{"formula": "intermediate of the gas-phase silylation Ru(EtCp)2 + SiH4 → Ru(EtCp)(SiH3) + EtCpH", "case": "singlet, whose only reacting bonds are the old Ru-C and the new Ru-Si; EtCpH: 1-ethylcyclopentadiene", "xc": "ωB97X-D3(BJ)", "ruthenium–carbon distance for the bond that the reaction cleaves [Å]": 2.16, "Ru-C Mayer bond order (bond broken by the reaction)": 2.08, "hydrogen–silicon distance for the bond that the reaction cleaves [Å]": 2.16, "H-Si Mayer bond order (bond broken by the reaction)": 0.17, "Ru–Si separation for the bond created by the reaction [Å]": 2.34, "Mayer bond index of the Ru-Si bond that the reaction creates": 0.88}
{"formula": "OH-terminated amorphous SiO2 (4.1 OH nm⁻²)", "case": "tetrakis(dimethylamido)hafnium adsorbed on a full inhibitor layer of 2,2,6,6-tetramethyl-3,5-heptanedione (enol) (bound by Hthd + OH* → C11H19O2* + H2O; 1.4 per nm²), less one molecule per cell,, at a gas pressure of 10 Pa, in a 1.45 nm² simulation cell", "xc": "transition-state theory on ωB97M-V//r²SCAN+rVV10", "remark": "not checked against measurements; one patch of a glass that a learned potential made; the slab has a lower form; with estimated vibrations", "log10(θ) at adsorption-desorption equilibrium for the intact molecule, 250 °C, reactions ignored": -6.7}